When the (110) cubic double perovskite barium yttrium niobate surface (11.9 Å film) is calculated with GGA-PBEsol, the electron affinity χ is 2.61 eV.
We ran PBE0@PBE on the (110) SnHfO4 surface (space group I41md, No. 109) (7.3 Å film) and found that its electron affinity χ is 4.57 eV.